DFT results

When Co₃Cu₅ in Pmm2, orthorhombic is calculated with HSE06, the enthalpy of formation is 0.01 eV/atom. We ran PBEsol on FeCo₁₀Ni in Pmm2, orthorhombic and found that its enthalpy of formation is 0.01 eV/atom. When CsMg₂Zn₂Bi₃ in R3̄m, rhombohedral is calculated with r2SCAN, the enthalpy of formation is -0.28 eV/atom. We ran PET-OMat-S (machine-learned potential) on UPdAs₂ in P4/nmm, tetragonal and found that its enthalpy of formation is -0.65 eV/atom. When ZrPtO₄ in I4₁md, tetragonal is calculated with PBEsol, the enthalpy of formation is -1.99 eV/atom. When GeSi₈C in R3m, rhombohedral is calculated with PET-MAD-S 1.6 (machine-learned potential), the enthalpy of formation is 0.20 eV/atom. We ran HSE06 on Sn3NO4F3 in R3 and found that its enthalpy of formation is -1.30 eV/atom. We ran WC on Ni3AgSn2Sb in Cm (remark: doubtful: it includes the strain energy of another functional's geometry) and found that its enthalpy of formation is -0.15 eV/atom. When V₇Ir in I4/mmm, tetragonal is calculated with r2SCAN+SOC, the enthalpy of formation is -0.32 eV/atom. We ran rev-vdW-DF2 on PtNiF₂ in R3̄m, rhombohedral and found that its enthalpy of formation is -0.82 eV/atom. We ran LDA on KBaAgHfS₄ in P4̄2c, tetragonal (remark: doubtful: it includes the strain energy of another functional's geometry) and found that its enthalpy of formation is -1.34 eV/atom. We ran SOGGA11 on TaNiCo₂ in P4/mmm, tetragonal (remark: doubtful: it includes the strain energy of another functional's geometry) and found that its enthalpy of formation is -0.22 eV/atom. When Mn₅Pt₂PdNi₂ in P4/mmm, tetragonal is calculated with MS-B86bl (remark: doubtful: it includes the strain energy of another functional's geometry), the enthalpy of formation is -0.36 eV/atom. We ran HSE06 on Ag6CdGa in P4/mmm and found that its enthalpy of formation is -0.04 eV/atom. We ran PET-MAD-S 1.6 (machine-learned potential) on Sc₂Ag₂Cu₂CdIn in P4̄m2, tetragonal and found that its enthalpy of formation is -0.26 eV/atom. When SnSTe in Pmna, orthorhombic is calculated with rev-vdW-DF2, the enthalpy of formation is -0.24 eV/atom.